DFT results

Formula & System & Theory & Remark & Result \\
\hline
polar o-Hf$_{0.5}$Zr$_{0.5}$O$_2$ with 6.25% of the cations replaced by Sb and 1.56% of the O sites left vacant as compensation & zero pressure, one Hf$_{15}$Zr$_{15}$Sb$_2$O$_{63}$ SQS & DFT (PBEsol) & not checked against measurements & a lattice parameter 5.268 Å; lattice constant b 5.044 Å; lattice constant c 5.076 Å \\
ZB ZnO containing 16.7% strontium (cation basis) & zero pressure, one Zn$_{40}$Sr$_8$O$_{48}$ SQS & DFT (PBEsol) & not checked against measurements & a lattice parameter 4.683 Å \\
Si-substituted AlN in the rocksalt structure (cation-site occupancy: 6.25% Si, 2.08% compensating vacancies) & zero pressure, one Al$_{44}$Si$_3$N$_{48}$ SQS & DFT (PBEsol) & not checked against measurements & a lattice parameter 4.035 Å \\
ZB AlN containing 50% erbium (cation basis) & zero pressure, one Al$_{24}$Er$_{24}$N$_{48}$ SQS & r2SCAN+rVV10 & not checked against measurements & a lattice parameter 4.770 Å \\
GaN (wurtzite), Gd content 33.3% of cation sites & (0001) growth plane, 0% biaxial strain, disorder represented by a single quasi-random Ga$_{32}$Gd$_{16}$N$_{48}$ supercell & DFT-LDA & not checked against measurements & a lattice parameter 3.373 Å; lattice constant c 5.298 Å \\
polar o-HfO$_2$ with 3.12% of the cations replaced by Ba and 1.56% of the O sites left vacant as compensation & (111) growth plane, +3% biaxial strain, disorder represented by a single quasi-random Hf$_{31}$BaO$_{63}$ supercell & r2SCAN+rVV10 & not checked against measurements & a lattice parameter 5.328 Å; lattice constant b 5.085 Å; lattice constant c 5.118 Å \\
Al–Ce co-doped polar o-phase HfO$_2$ (Pca2_1) with Al on 6.25% and Ce on 3.12% of cation sites, compensated by vacancies on 1.56% of O sites & zero pressure, one Hf$_{29}$Al$_2$CeO$_{63}$ SQS & DFT-LDA & not checked against measurements & a lattice parameter 5.175 Å; lattice constant b 4.974 Å; lattice constant c 4.988 Å \\
polar o-HfO$_2$ with 3.12% of the cations replaced by Ca and 1.56% of the O sites left vacant as compensation & (001) growth plane, 0% biaxial strain, disorder represented by a single quasi-random Hf$_{31}$CaO$_{63}$ supercell & r2SCAN+rVV10 & not checked against measurements & a lattice parameter 5.235 Å; lattice constant b 5.021 Å; lattice constant c 5.063 Å \\